Computed values

With r2SCAN, we obtain for Co$_2$Pt intermetallic (C2/m, No. 12) a states at Fermi level with spin-orbit coupling of 0.79 per eV per atom and a cohesive energy with spin-orbit coupling of 4.87 eV/atom.